1. α-cristobalite SiO₂(101) slab bearing 4.9 single silanols (≡Si-OH) per square nanometer of surface, band of the antisymmetric C-H stretch of CH3 bonded to C (2 modes per cell) at the reacting site after the step O-H* + Si(nPr)Cl3 → O-Si(nPr)Cl2* + HCl, in-plane cell area of 1.6 nm²: r2SCAN+rVV10 (remark: such values missed their lab check in r2SCAN+rVV10; the product may have lower forms) harmonic wavenumber of the band's lowest mode 3085 cm-1, harmonic wavenumber of the band's highest mode 3100 cm-1, harmonic wavenumber (as seen by a field normal to the surface) 3085 cm-1, harmonic wavenumber (as seen by a field parallel to the surface) 3093 cm-1
2. H-terminated Si(100)-(2×1) (one H per dimer atom), band of the bend of SiH bonded to three Si (2 modes per cell) at the reacting site after the step Si-H* + HfBr4 → Si-HfBr3* + HBr, in-plane cell area of 1.2 nm²: r2SCAN+rVV10 (remark: the product may have lower forms) harmonic wavenumber of the band's lowest mode 610 cm-1, harmonic wavenumber of the band's highest mode 619 cm-1